Simulation summary

We ran PBEsol on HSE06 geometries on the Fe<sub>Ga</sub>-O<sub>N</sub> complex in wurtzite gallium nitride (space group P6<sub>3</sub>mc, hexagonal) (charge +1, spin 5/2, about Cs symmetry, nucleus: Ga with 4 N at 1.94 to 1.96 Å, 3.18 Å from the atom with the most spin, mean of 2 alike) and found that its quadrupole coupling eQVzz/h of ⁶⁹Ga is 6.58 MHz and its net spin on the atom (in its Voronoi cell) is 0.015 electrons.